Calculated properties

1. Ca4Sb2N in I4/mmm, (100) surface, 7.1 Å film: HSE work function 3.4 eV
2. CuAl2-type Ta2Ni, Li substitutional on Ni, dopant: Li, 25%: r2SCAN+rVV10 density of states within about 0.4 eV of the Fermi level 0.908 states/eV per atom
3. Al5As3Se3 in Pm: rMS-RPBEl calculated widest gap near the Fermi level 1.565 eV, calculated gap between filled and empty levels 1.565 eV
4. Cu3 Se3 Y1 in R-3, #148, Ni substitutional on Cu, substituted fraction x = 1/12: GGA-PBEsol (remark: doubtful) net spin moment of the cell 0.385 μB, largest spin moment on one atom 0.261 μB
5. Co1 Mg1 O3 in R-3, #148: r²SCAN lattice constant a 4.882 Å, lattice constant c 13.52 Å
6. Br6 Mn1 Na2 Pb1 in R3, #146, neutral Pb antisite on the Br site (site 2 of 2), 30-atom simulation cell: DFT-LDA net spin moment of the cell 15.97 μB, largest spin moment on one atom 4.753 μB
7. TaMo6 in R-3m, (0001) surface, 12.7 Å film: r²SCAN surface energy 3.4 J/m²
8. (110)-oriented C3 Hf1 Ta1 V1 surface in I4mm, #107, 6.6 Å thick film: SOGGA work function 3.5 eV
9. Mn5Al8 in R3m, Co substituting for Al (next to 8 Al and 4 Mn), 1 in 16: r²SCAN (remark: doubtful: the cell isn't fully relaxed) substitution energy -0.5 eV
10. (100)-oriented Ag1 B1 Hg2 Se4 surface in I-4, #82, 14.4 Å thick film: r²SCAN calculated smallest direct gap 0.717 eV
11. Hf1 In2 Pd1 in P4/mmm, #123, Ge substitutional on In, substituted fraction x = 1/16: GGA-PBEsol substitution energy 0.1 eV
12. Fe2 Si3 in P-3m1, #164, neutral missing Si atom (6-fold site), 30-atom simulation cell: mBEEF density of states within about 0.4 eV of the Fermi level 0.535 states/eV per atom, spin polarisation near the Fermi level -3.48 %, largest spin moment on one atom 1.305 μB
13. Al4 Ni3 Rh1 in P4/mmm, #123, Co substitutional on Ni (site 1 of 2), substituted fraction x = 1/12: r2SCAN+rVV10 substitution energy 0.4 eV
14. ZrMoSi in Fmmm: r²SCAN volume 17 Å³ per atom
15. (11-20)-oriented Bi1 Ni1 Te1 surface in P3m1, #156, 12.0 Å thick film: r2SCAN+rVV10 work function 4.7 eV
16. Mg2 S3 Se1 Te4 Zn6 in Fmm2, #42: HSE volume 25 Å³ per atom